a 3-atom Rh cluster on bare α-Al2O3(0001) (lowest form found, unreacted with the surface) was studied in GGA-PBEsol (remark: the same calculation in r2SCAN+rVV10 missed its lab check; the flat form isn't level), where its per-atom dissociation energy of the supported cluster into isolated adatoms equals 1.25 eV, its E_(N−1) + E1 − EN (adsorbed clusters and isolated adatom) equals 2.13 eV, its energy per metal atom referenced to the bulk phase of the metal equals 2.96 eV and its cohesive energy per atom of the adsorbed cluster, including its bonding to the surface, vs. free atoms (positive = bound) equals 3.72 eV.
Within rev-vdW-DF2, Ti3 cluster adsorbed on monolayer WSe2 (most stable configuration found, no reaction with the surface) (remark: the same calculation in r2SCAN+rVV10 missed its lab check; rests on an intact structure that is metastable against reacting with the surface) is found to have a per-atom dissociation energy of the supported cluster into isolated adatoms of 1.49 eV, an E_(N−1) + E1 − EN (adsorbed clusters and isolated adatom) of 3.15 eV, an energy per metal atom referenced to the bulk phase of the metal of 2.12 eV and a cohesive energy per atom of the adsorbed cluster, including its bonding to the surface, vs. free atoms (positive = bound) of 3.26 eV.
a 2-atom Ni cluster on α-cristobalite SiO2(101) with 4.9 single silanols per nm² (lowest form found, unreacted with the surface) was studied in rev-vdW-DF2 (remark: the same calculation in r2SCAN+rVV10 missed its lab check; rests on an intact structure that is metastable against reacting with the surface), where its per-atom dissociation energy of the supported cluster into isolated adatoms equals 0.49 eV, its E_(N−1) + E1 − EN (adsorbed clusters and isolated adatom) equals 0.98 eV and its energy per metal atom referenced to the bulk phase of the metal equals 2.89 eV.
Within RPBE, a 3-atom Ru cluster on Ru(0001) (lowest form found, unreacted with the surface) (remark: the same calculation in r2SCAN+rVV10 missed its lab check) is found to have a per-atom dissociation energy of the supported cluster into isolated adatoms of 0.30 eV, an E_(N−1) + E1 − EN (adsorbed clusters and isolated adatom) of 0.69 eV, an energy per metal atom referenced to the bulk phase of the metal of 0.89 eV and a cohesive energy per atom of the adsorbed cluster, including its bonding to the surface, vs. free atoms (positive = bound) of 5.08 eV.
Within r2SCAN+rVV10, Au_4 on Si(111) terminated with 1 ML CH3, counted as one CH3 per top Si atom (most stable configuration found, no reaction with the surface) (remark: this method missed its lab check; may include a change of the surface itself) is found to have a per-atom dissociation energy of the supported cluster into isolated adatoms of 1.57 eV, an E_(N−1) + E1 − EN (adsorbed clusters and isolated adatom) of 2.56 eV, an energy per metal atom referenced to the bulk phase of the metal of 1.82 eV, a cohesive energy per atom of the adsorbed cluster, including its bonding to the surface, vs. free atoms (positive = bound) of 2.00 eV and an energy required to break up into separate 2- and 2-atom clusters on the surface of 1.37 eV.
Within GGA-PBEsol, a supported cluster of 5 cobalt atoms on bare β-Si3N4(0001) (most stable configuration found, no reaction with the surface) (remark: the same calculation in r2SCAN+rVV10 missed its lab check; the surface is metastable, as it has a lower form) is found to have a per-atom dissociation energy of the supported cluster into isolated adatoms of -0.08 eV, an energy per metal atom referenced to the bulk phase of the metal of 0.78 eV, a cohesive energy per atom of the adsorbed cluster, including its bonding to the surface, vs. free atoms (positive = bound) of 5.04 eV and an energy required to break up into separate 3- and 2-atom clusters on the surface of -0.68 eV.
Ni_2 on O-terminated TiN(111), O filling every site of the next N layer (most stable configuration found, no reaction with the surface) was studied in r2SCAN+rVV10 (remark: this method missed its lab check; rests on an intact structure that is metastable against reacting with the surface; an idealized termination), where its per-atom dissociation energy of the supported cluster into isolated adatoms equals -0.02 eV, its E_(N−1) + E1 − EN (adsorbed clusters and isolated adatom) equals -0.04 eV, its energy per metal atom referenced to the bulk phase of the metal equals 2.35 eV and its cohesive energy per atom of the adsorbed cluster, including its bonding to the surface, vs. free atoms (positive = bound) equals 2.50 eV.
Within r2SCAN+rVV10, Zn_6 cluster on the clean m-HfO2(-111) surface (most stable configuration found, no reaction with the surface) (remark: this method missed its lab check) is found to have a per-atom dissociation energy of the supported cluster into isolated adatoms of 0.34 eV, an E_(N−1) + E1 − EN (adsorbed clusters and isolated adatom) of 0.60 eV, an energy per metal atom referenced to the bulk phase of the metal of 0.81 eV, a cohesive energy per atom of the adsorbed cluster, including its bonding to the surface, vs. free atoms (positive = bound) of 0.88 eV, an energy required to break up into separate 4- and 2-atom clusters on the surface of 0.93 eV and an energy required to break up into separate 3- and 3-atom clusters on the surface of 0.59 eV.
Within GGA-PBEsol, a cluster of 2 Sn atoms on the bare MgO(100) surface (most stable configuration found, no reaction with the surface) (remark: the same calculation in r2SCAN+rVV10 missed its lab check) is found to have a per-atom dissociation energy of the supported cluster into isolated adatoms of 1.03 eV and an E_(N−1) + E1 − EN (adsorbed clusters and isolated adatom) of 2.07 eV.
a 3-atom Cu cluster on Mo(110), with half a layer of O in threefold hollows (2×1) (lowest form found, unreacted with the surface) was studied in RPBE (remark: the same calculation in r2SCAN+rVV10 missed its lab check), where its per-atom dissociation energy of the supported cluster into isolated adatoms equals 0.22 eV, its energy per metal atom referenced to the bulk phase of the metal equals 0.67 eV and its cohesive energy per atom of the adsorbed cluster, including its bonding to the surface, vs. free atoms (positive = bound) equals 2.37 eV.
Within r2SCAN+rVV10, 4-atom titanium cluster on the (100) surface of copper (most stable configuration found, no reaction with the surface) (remark: this method missed its lab check; its magnetic state differs between methods) is found to have a per-atom dissociation energy of the supported cluster into isolated adatoms of 0.65 eV, an E_(N−1) + E1 − EN (adsorbed clusters and isolated adatom) of 0.98 eV, an energy per metal atom referenced to the bulk phase of the metal of 0.77 eV, a cohesive energy per atom of the adsorbed cluster, including its bonding to the surface, vs. free atoms (positive = bound) of 4.10 eV and an energy required to break up into separate 2- and 2-atom clusters on the surface of 1.36 eV.
Within GGA-PBEsol, a 2-atom Bi cluster on bare θ-TaN(0001), ending in Ta (lowest form found, unreacted with the surface) (remark: the same calculation in r2SCAN+rVV10 missed its lab check) is found to have a per-atom dissociation energy of the supported cluster into isolated adatoms of -0.18 eV, an E_(N−1) + E1 − EN (adsorbed clusters and isolated adatom) of -0.35 eV and a cohesive energy per atom of the adsorbed cluster, including its bonding to the surface, vs. free atoms (positive = bound) of 4.78 eV.
Ta5 cluster adsorbed on monolayer MoS2 (most stable configuration found, no reaction with the surface) was studied in GGA-PBEsol (remark: the same calculation in r2SCAN+rVV10 missed its lab check; rests on an intact structure that is metastable against reacting with the surface), where its per-atom dissociation energy of the supported cluster into isolated adatoms equals 2.59 eV, its E_(N−1) + E1 − EN (adsorbed clusters and isolated adatom) equals 3.11 eV, its energy per metal atom referenced to the bulk phase of the metal equals 2.68 eV and its cohesive energy per atom of the adsorbed cluster, including its bonding to the surface, vs. free atoms (positive = bound) equals 6.26 eV.
Within GGA-PBEsol, Cu_4 cluster on Ge(100)-(2×1) with H on both dimer atoms, one apiece (most stable configuration found, no reaction with the surface) (remark: the same calculation in r2SCAN+rVV10 missed its lab check; an atom lies within the surface; may include a change of the surface itself; includes the cost of raising sunken adatoms to the surface; rests on an intact structure that is metastable against reacting with the surface; the flat form isn't level) is found to have a per-atom dissociation energy of the supported cluster into isolated adatoms of 0.55 eV and an E_(N−1) + E1 − EN (adsorbed clusters and isolated adatom) of 0.90 eV.
a cluster of 6 Ta atoms on the bare TiC(100) surface (most stable configuration found, no reaction with the surface) was studied in r2SCAN+rVV10 (remark: this method missed its lab check; a larger cell may hold a lower, longer shape; the program warned about an electronic state), where its per-atom dissociation energy of the supported cluster into isolated adatoms equals 1.13 eV, its energy per metal atom referenced to the bulk phase of the metal equals 1.48 eV, its cohesive energy per atom of the adsorbed cluster, including its bonding to the surface, vs. free atoms (positive = bound) equals 6.83 eV and its energy required to break up into separate 4- and 2-atom clusters on the surface equals 2.19 eV.
a 3-atom Ir cluster on bare CoSi2(111), ending in a Si-Co-Si trilayer (lowest-energy structure found, surface reactions included) was studied in RPBE (remark: the same calculation in r2SCAN+rVV10 missed its lab check; it reacts with the surface, and a lower structure may well be missing), where its per-atom dissociation energy of the supported cluster into isolated adatoms equals -0.11 eV, its energy per metal atom referenced to the bulk phase of the metal equals -0.30 eV and its cohesive energy per atom of the adsorbed cluster, including its bonding to the surface, vs. free atoms (positive = bound) equals 6.83 eV.